Simulation summary

formula  system  method  remark  result
lead-doped Hf0.5Zr0.5O2 in the polar Pca2_1 phase, Pb on 3.12% of cation sites with compensating V_O on 1.56% of O sites  fully relaxed, single Zr16Hf15PbO63 SQS  DFT (r2SCAN)  -  one third of the trace of the static dielectric tensor at fixed strain 24.2; long-axis (a) static dielectric constant, strain-clamped 21.3; κ along b (static, fixed strain) 25.6; static relative permittivity ε_r along the polar c-axis at constant strain 25.9
bismuth-doped Hf0.5Zr0.5O2 in the polar Pca2_1 phase, Bi on 18.8% of cation sites with compensating V_O on 4.69% of O sites  fully relaxed, single Hf13Zr13Bi6O61 SQS  DFT (r2SCAN)  -  one third of the trace of the static dielectric tensor at fixed strain 29.7; long-axis (a) static dielectric constant, strain-clamped 27.1; κ along b (static, fixed strain) 30.2; static relative permittivity ε_r along the polar c-axis at constant strain 31.9
Yb-doped tetragonal (P42/nmc) ZrO2 with Yb on 6.25% of cation sites and compensating vacancies on 1.56% of O sites  fully relaxed, single Zr30Yb2O63 SQS  DFT-PBEsol  the same calculation in r2SCAN+rVV10 missed its lab check  one third of the trace of the static dielectric tensor at fixed strain 43.3; smallest principal value of ε_r^S (static) 22.2; median principal value of the static relative permittivity tensor, constant strain 53.2; largest principal static ε_r at constant strain 54.7
Sc-doped monoclinic ZrO2 (P21/c) with Sc on 6.25% of cation sites and charge-compensating vacancies on 1.56% of O sites  in-plane lattice fixed to the polar phase's (111) plane at +1% biaxial strain, most stable orientation of this phase, one Zr30Sc2O63 special quasirandom structure  DFT (r2SCAN)  not checked against measurements  one third of the trace of the static dielectric tensor at fixed strain 21.3; static permittivity normal to the film at fixed strain, with its long axis at about 55° to the film's normal, its twofold axis at about 55° to the film's normal and the normal within its obtuse angle 22.6; direction-averaged optical permittivity 4.97; smallest principal value of ε_r^S (static) 18.9; median principal value of the static relative permittivity tensor, constant strain 22.1; largest principal static ε_r at constant strain 22.9
anatase TiO2 with 1 Mg for Ti and 2 F for O in 16 formula units  lowest arrangement found, stress-free, space group C2, the ideal anatase cell's axes a ≤ b, single domain at 0 K and fixed strain  DFT (LDA)  the same calculation in r2SCAN+rVV10 missed its lab check  isotropic average of the static dielectric tensor 41.9; ε_s along a 50.9; ε_b(0) 50.9; total (ionic + electronic) dielectric constant in the c direction 23.9
monoclinic (P21/c) HfO2 with Ce on 6.25% of the cation sites  clamped to the polar phase's (001) plane at 0% biaxial strain, in its own lowest orientation, one quasi-random Hf30Ce2O64 cell  DFT (LDA)  not checked against measurements  one third of the trace of the static dielectric tensor at fixed strain 18.3; out-of-plane static permittivity at fixed strain, long axis along the film normal and twofold axis in plane 15.4; direction-averaged optical permittivity 5.17; smallest principal value of ε_r^S (static) 15.1; median principal value of the static relative permittivity tensor, constant strain 19.3; largest principal static ε_r at constant strain 20.5
samarium-doped Hf0.5Zr0.5O2 in the polar Pca2_1 phase, Sm on 12.5% of cation sites with compensating V_O on 3.12% of O sites  fully relaxed, single Hf14Zr14Sm4O62 SQS  hybrid DFT (HSE06)  the polar phase is strongly distorted  one third of the trace of the static dielectric tensor at fixed strain 27.0; long-axis (a) static dielectric constant, strain-clamped 21.6; κ along b (static, fixed strain) 27.9; static relative permittivity ε_r along the polar c-axis at constant strain 31.6
monoclinic HfO2 of space group P21/c doped with Nb at a 12.5% cation-site fraction and N at a 6.25% anion-site fraction  fully relaxed, single Hf28Nb4O60N4 SQS  r²SCAN+rVV10  -  one third of the trace of the static dielectric tensor at fixed strain 19.6; smallest principal value of ε_r^S (static) 15.5; median principal value of the static relative permittivity tensor, constant strain 21.1; largest principal static ε_r at constant strain 22.3
perovskite SrTiO3 with 4 Ba for Sr in 8 formula units  one quasi-random cell, (001) film clamped to the lattice of SrRuO3, space group P42mc, pseudocubic axes a ≤ b, single domain at 0 K and fixed strain  DFT-PBEsol  the same calculation in r2SCAN+rVV10 missed its lab check; for one orientation of the dopants; the cell is polar, so this may be a frozen ferroelectric's response; omits the quantum motion that keeps real SrTiO3 non-polar  isotropic average of the static dielectric tensor 304; out-of-plane static dielectric constant 39.9; ε_s along a 436; ε_b(0) 436; total (ionic + electronic) dielectric constant in the c direction 39.9
Be-substituted anatase TiO2 with 1 Be on the Ti sublattice and 1 vacancy on the O sublattice per 12 f.u.  energetically preferred among the configurations studied, no residual stress, space group No. 8 (Cm), a ≤ b (ideal anatase host axes), monodomain at 0 K with strain held fixed  DFT (LDA)  the same calculation in r2SCAN+rVV10 missed its lab check  isotropic average of the static dielectric tensor 31.6; ε_s along a 38.3; ε_b(0) 33.5; total (ionic + electronic) dielectric constant in the c direction 23.0
Cr-doped tetragonal (P42/nmc) ZrO2 with Cr on 18.8% of cation sites and compensating vacancies on 4.69% of O sites  fully relaxed, single Zr26Cr6O61 SQS  hybrid DFT (HSE06)  the same calculation in r2SCAN+rVV10 missed its lab check; the tetragonal cell is distorted, and is tetragonal only on average  one third of the trace of the static dielectric tensor at fixed strain 30.7; smallest principal value of ε_r^S (static) 22.8; median principal value of the static relative permittivity tensor, constant strain 26.4; largest principal static ε_r at constant strain 42.7
monoclinic HfO2 of space group P21/c doped with Al at a 6.25% cation-site fraction and F at a 3.12% anion-site fraction  fully relaxed, single Hf30Al2O62F2 SQS  r²SCAN+rVV10  -  one third of the trace of the static dielectric tensor at fixed strain 17.3; smallest principal value of ε_r^S (static) 14.2; median principal value of the static relative permittivity tensor, constant strain 18.2; largest principal static ε_r at constant strain 19.4
Ga-doped rutile TiO2 with 2 Ga replacing Ti and 1 O vacancy per 8 formula units  SnO2-clamped (101) epitaxial film, most stable arrangement identified, space group P1, ideal rutile axis convention, fixed-strain monodomain values at 0 K  r²SCAN+rVV10 with PBEsol's Born charges and ε∞  this method missed its lab check; for one orientation of the dopants; the cell is polar, so this may be a frozen ferroelectric's response; undoped rutile TiO2 comes out much too soft  isotropic average of the static dielectric tensor 78.5; out-of-plane static dielectric constant 56.9; ε_s along a 87.1; ε_b(0) 86.4; total (ionic + electronic) dielectric constant in the c direction 62.1
t-phase (P42/nmc) ZrO2 with Ge dopants on 3.12% of cation sites and non-charge-compensating vacancies on 1.56% of O sites  fully relaxed, single Zr31GeO63 SQS  DFT-PBEsol  the same calculation in r2SCAN+rVV10 missed its lab check  one third of the trace of the static dielectric tensor at fixed strain 47.4; smallest principal value of ε_r^S (static) 21.0; median principal value of the static relative permittivity tensor, constant strain 59.9; largest principal static ε_r at constant strain 61.4
perovskite LaAlO3  (001) film at +1% biaxial strain, space group Imma, pseudocubic axes a ≤ b, single domain at 0 K and fixed strain  DFT (LDA)  not checked against measurements  isotropic average of the static dielectric tensor 26.5; out-of-plane static dielectric constant 24.2; ε_s along a 27.6; ε_b(0) 27.6; total (ionic + electronic) dielectric constant in the c direction 24.2
rock-salt MgO with 4 Ca for Mg in 16 formula units  one quasi-random cell, stress-free, space group P1, pseudocubic axes a ≤ b ≤ c, single domain at 0 K and fixed strain  DFT-PBEsol  the same calculation in r2SCAN+rVV10 missed its lab check; r2SCAN+rVV10 misses the rise in permittivity seen in real (Be,Mg)O films  isotropic average of the static dielectric tensor 14.9; ε_s along a 13.8; ε_b(0) 14.6; total (ionic + electronic) dielectric constant in the c direction 16.3
polar orthorhombic (Pca21) HfO2 with Er on 6.25% of the cation sites and compensating vacancies on 1.56% of the O sites  (111) film at 0% biaxial strain, one quasi-random Hf30Er2O63 cell  r²SCAN+rVV10  not checked against measurements  one third of the trace of the static dielectric tensor at fixed strain 20.9; static relative permittivity ε_r along the film normal at constant strain 20.7; direction-averaged optical permittivity 4.67; long-axis (a) static dielectric constant, strain-clamped 18.6; κ along b (static, fixed strain) 22.3; static relative permittivity ε_r along the polar c-axis at constant strain 22.0
strontium-doped ZrO2 in the polar Pca2_1 phase, Sr on 6.25% of cation sites with compensating V_O on 3.12% of O sites  fully relaxed, single Zr30Sr2O62 SQS  r²SCAN+rVV10  -  one third of the trace of the static dielectric tensor at fixed strain 25.5; long-axis (a) static dielectric constant, strain-clamped 22.2; κ along b (static, fixed strain) 25.6; static relative permittivity ε_r along the polar c-axis at constant strain 28.8
Sc/W co-substituted rutile TiO2 (2 Sc and 1 W per 8 f.u., each replacing one Ti)  clamped single-domain crystal at 0 K, lowest-energy atomic arrangement found, optimized at zero stress, space group Imm2, referred to ideal rutile axes a ≤ b  DFT (LDA)  the same calculation in r2SCAN+rVV10 missed its lab check; the cell is polar, so this may be a frozen ferroelectric's response; undoped rutile TiO2 comes out much too soft  isotropic average of the static dielectric tensor 75.0; ε_s along a 61.0; ε_b(0) 61.0; total (ionic + electronic) dielectric constant in the c direction 103
monoclinic (P21/c) ZrO2 with Y on 6.25% of the cation sites and compensating vacancies on 1.56% of the O sites, with the dopants filling adjacent cation planes in turn, normal to the polar phase's b axis  stress-free, Zr30Y2O63 cell  hybrid DFT (HSE06)  -  one third of the trace of the static dielectric tensor at fixed strain 19.2; direction-averaged optical permittivity 4.44; smallest principal value of ε_r^S (static) 16.3; median principal value of the static relative permittivity tensor, constant strain 19.9; largest principal static ε_r at constant strain 21.2
polar orthorhombic (Pca21) ZrO2 with N on 3.12% of the anion sites and H on 3.12% of the anion sites  Zr32O60N2H2 periodic cell, no epitaxial constraint, relaxed lattice  DFT-PBEsol  -  one third of the trace of the static dielectric tensor at fixed strain 26.1; long-axis (a) static dielectric constant, strain-clamped 22.6; κ along b (static, fixed strain) 27.4; static relative permittivity ε_r along the polar c-axis at constant strain 28.3
monoclinic (P21/c) Hf0.5Zr0.5O2 with Y on 12.5% of the cation sites and compensating vacancies on 3.12% of the O sites  clamped to the polar phase's (001) plane at -2% biaxial strain, in its own lowest orientation, one quasi-random Hf14Zr14Y4O62 cell  DFT (LDA)  not checked against measurements  one third of the trace of the static dielectric tensor at fixed strain 17.3; out-of-plane static permittivity at fixed strain, long axis along the film normal and twofold axis in plane 15.4; direction-averaged optical permittivity 5.01; smallest principal value of ε_r^S (static) 15.3; median principal value of the static relative permittivity tensor, constant strain 17.8; largest principal static ε_r at constant strain 18.9
yttrium-doped HfO2 in the polar Pca2_1 phase, Y on 6.25% of cation sites with compensating V_O on 1.56% of O sites  (001) film, +1% biaxial strain, one Hf30Y2O63 SQS  DFT (LDA)  not checked against measurements  one third of the trace of the static dielectric tensor at fixed strain 22.0; static relative permittivity ε_r along the film normal at constant strain 22.2; direction-averaged optical permittivity 5.08; long-axis (a) static dielectric constant, strain-clamped 19.6; κ along b (static, fixed strain) 24.2; static relative permittivity ε_r along the polar c-axis at constant strain 22.2
aluminum-doped HfO2 in the polar Pca2_1 phase, Al on 12.5% of cation sites with compensating V_O on 3.12% of O sites  fully relaxed, single Hf28Al4O62 SQS  r²SCAN+rVV10  a more distorted form of the stress-free polar phase is lower  one third of the trace of the static dielectric tensor at fixed strain 23.3; long-axis (a) static dielectric constant, strain-clamped 18.6; κ along b (static, fixed strain) 23.9; static relative permittivity ε_r along the polar c-axis at constant strain 27.4